PBE+D3 run on InBiSe (P3m1, No. 156) (remark: doubtful: it includes the strain energy of another functional's geometry) finished: formation enthalpy = -0.17 eV atom⁻¹
DFT-PBEsol run on In₂Al₂P₃Bi (Pm, No. 6) finished: formation enthalpy = -0.14 eV atom⁻¹
DFT-PBEsol run on Pb₂CoMgO₄ (P4/mmm, No. 123) finished: formation enthalpy = -1.06 eV atom⁻¹
PET-MAD-S 1.6+D3(BJ) (machine-learned potential) run on Hf3Si3N8 (P-6) finished: formation enthalpy = -1.39 eV atom⁻¹
SevenNet-0 (machine-learned potential) run on YAl4N5 (R-3m) finished: formation enthalpy = -1.16 eV atom⁻¹
DFT-PBE run on Pb₂HfTiO₆ (Fm-3m, No. 225) (remark: doubtful: it includes the strain energy of another functional's geometry) finished: formation enthalpy = -2.47 eV atom⁻¹
DFT (LDA) run on Hg3S2Se (P-3m1) finished: formation enthalpy = -0.16 eV atom⁻¹
PET-OMat-S (machine-learned potential) run on Ta3Sb (Pm-3n) finished: formation enthalpy = -0.09 eV atom⁻¹
PET-OMat-S (machine-learned potential) run on TiAg₃Al₈ (C222, No. 21) finished: formation enthalpy = 0.06 eV atom⁻¹
DFT-PBEsol run on PbSnTi₂O₆ (P4/mmm, No. 123) finished: formation enthalpy = -2.32 eV atom⁻¹
LAK run on Al₃N₂As (P3m1, No. 156) finished: formation enthalpy = -0.78 eV atom⁻¹
PET-OMat-S (machine-learned potential) run on GaB₇N₄P₄ (Pmm2, No. 25) (remark: doubtful: it includes the strain energy of another functional's geometry) finished: formation enthalpy = -0.33 eV atom⁻¹
DFT-PBEsol run on Sr₂TiSnO₆ (I4/m, No. 87) finished: formation enthalpy = -2.80 eV atom⁻¹
DFT-r2SCAN run on InAlNSb (P3m1, No. 156) finished: formation enthalpy = -0.10 eV atom⁻¹
PET-OMAD-S (machine-learned potential) run on SiGe (Cc, No. 9) finished: formation enthalpy = 0.01 eV atom⁻¹
DFT-PBE run on ferroelectric LiNbO3 (R3c) (remark: doubtful: it includes the strain energy of another functional's geometry) finished: formation enthalpy = -2.56 eV atom⁻¹; vs measured: formation enthalpy = -1338 kJ/mol